{"formula": "body-centered cubic tantalum", "case": "+2.4% [110] uniaxial strain, lateral dimensions fixed", "xc": "EAM (force field)", "strain energy [meV per atom]": 10.45, "uniaxial stress (tension positive) [GPa]": 8.260}
{"formula": "Hg4S2SeTe", "sg": "No. 156", "case": "-2% equibiaxial strain in (11-20)", "xc": "PBE", "strain energy [meV per atom]": 4.288, "half-trace of the in-plane stress tensor (compression negative) [GPa]": -1.127}
{"formula": "Cs2TiCl6", "sg": "Fm-3m", "case": "+1.5% shear strain between [110] and [001]", "xc": "PBE", "strain energy [meV per atom]": 0.115, "tangential stress [GPa]": 0.077}
{"formula": "CdZnO2", "sg": "No. 156", "case": "+1.5% equibiaxial strain in (0001)", "xc": "PET-OMat-S (machine-learned potential)", "strain energy [meV per atom]": 2.898, "half-trace of the in-plane stress tensor (compression negative) [GPa]": 2.065}
{"formula": "CuSnO2", "sg": "No. 99", "case": "[100] axis strained uniaxially by -1.5%", "xc": "LDA", "remark": "doubtful", "strain energy [meV per atom]": 1.690}
{"formula": "Ti4VCN4", "sg": "No. 71", "case": "-1.5% equibiaxial strain in (001), other strain components zero", "xc": "PET-OMAD-S (machine-learned potential)", "strain energy [meV per atom]": 8.909, "half-trace of the in-plane stress tensor (compression negative) [GPa]": -10.42}
{"formula": "CaZn3O4", "sg": "Amm2", "case": "+1% biaxial strain in the (010) plane", "xc": "LDA", "strain energy [meV per atom]": 1.610, "half-trace of the in-plane stress tensor (compression negative) [GPa]": 1.951}
{"formula": "SiGe", "sg": "No. 11", "case": "+2.4% equibiaxial strain in (001), other strain components zero", "xc": "CHGNet 0.3.0 (machine-learned potential)", "strain energy [meV per atom]": 8.523, "half-trace of the in-plane stress tensor (compression negative) [GPa]": 2.341}